Within r2SCAN+rVV10, KBiSn2O6 (Amm2) (+2% uniaxial strain along [010]) is found to have a reciprocal of the direction-averaged inverse hole effective mass of 1.652 m_e.

HfTi3O8 (Cm) was studied in GFN1-xTB (tight binding) (remark: doubtful), where its reciprocal of the direction-averaged inverse hole effective mass equals 3.280 m_e.

Within GGA-PBEsol, YGaAl₂N₄ (yttrium gallium aluminum nitride) (#111) (+1% uniaxial strain along [001], other dimensions held) is found to have a reciprocal of the direction-averaged inverse hole effective mass of 1.553 m_e, an elastic strain energy of 0.786 meV/atom and a σ_uniaxial (tensile > 0) of 2.209 GPa.

Within r²SCAN, indium(II) telluride (#187) is found to have a reciprocal of the direction-averaged inverse hole effective mass of 0.151 m_e. As measured, InTe (tetragonal, I4/mcm) has a hole mass of 0.26 m_e.

CdZn3S2Se2 (P3m1) was studied in LDA, where its reciprocal of the direction-averaged inverse hole effective mass equals 0.261 m_e.

zinc-blende cadmium(II) sulfide (#216) was studied in GGA-PBE, where its reciprocal of the direction-averaged inverse hole effective mass equals 0.288 m_e and its highest Gamma-point phonon wavenumber of the calculated cell equals 271.0 cm⁻¹. In the lab, CdS (P63mc) shows a hole mass of 0.8 m_e (300 K).

cubic strontium hafnium oxide was studied in GGA-PBEsol (remark: doubtful), where its reciprocal of the direction-averaged inverse hole effective mass equals 1.247 m_e.

Mg₄Ta₂S₉ (magnesium tantalum sulfide) (#165) was studied in TPSS, where its reciprocal of the direction-averaged inverse hole effective mass equals 0.580 m_e.

Within GGA-PBEsol, HfSn₂GeO₈ (#47) is found to have a reciprocal of the direction-averaged inverse hole effective mass of 1.747 m_e, a Voigt–Reuss–Hill shear modulus of 95.72 GPa, a VRH Young's modulus of 248.5 GPa, a Poisson's ratio from the Hill-averaged bulk and shear moduli of 0.298 and a longitudinal acoustic velocity (polycrystalline average) of 6.734 km/s.

theta-Al2O3 (C2/m) (-1.5% biaxial strain in the (001) plane) was studied in r²SCAN, where its reciprocal of the direction-averaged inverse hole effective mass equals 4.028 m_e, its elastic strain energy equals 5.826 meV/atom and its mean in-plane stress σ_∥ (positive = tensile) equals -6.535 GPa.

YScAlN₃ (yttrium scandium aluminum nitride) (#8) (+3% uniaxial strain along [010]) was studied in GGA-PBEsol, where its reciprocal of the direction-averaged inverse hole effective mass equals 0.421 m_e, its elastic strain energy equals 8.614 meV/atom and its σ_uniaxial (tensile > 0) equals 8.016 GPa.

titanium orthosilicate (#186) was studied in LDA+U (remark: doubtful), where its reciprocal of the direction-averaged inverse hole effective mass equals 1.832 m_e.